Simulation summary

crystal & space group & system & experiment & theory & remark & result \\
\hline
Nb2MoS2Se4 & P3m1 & +2.4% uniaxial deformation along [11-20] & - & LDA & - & D(E) averaged from about 0.2 eV below to about 0.2 eV above E_F 0.621 states/eV per atom \\
Sn2H2Cl4 & P21/c & - & - & r²SCAN+D3(BJ) & - & electron band mass 1.68 m0 \\
AlB2-type TaB2 & - & - & formation enthalpy = -209.3 kJ/mol (298 K) & HSE06 & doubtful: it includes the strain energy of another functional's geometry & E_form -0.72 eV/atom \\
MgYPd intermetallic & P63/mmc & - & - & SCAN & doubtful: it includes the strain energy of another functional's geometry & ΔE (vs. P-62m phase) 113.7 meV per atom \\
PdAu6Sn intermetallic & I4/mmm & - & - & PBEsol & - & theoretical band gap E_g 0.00 eV \\
LuNiPb & P63mc & at 2 GPa & - & optB88-vdW & - & D(E) averaged from about 0.2 eV below to about 0.2 eV above E_F 0.745 states/eV per atom \\
copper iron silicide CuFe2Si & Fm-3m & - & - & r2SCAN & doubtful; without LO-TO splitting & highest-frequency Γ mode without LO–TO splitting 309 cm^-1 \\
lead zinc telluride PbZnTe2 & Amm2 & - & - & HSE06 & doubtful: it includes the strain energy of another functional's geometry & E_form -0.25 eV/atom \\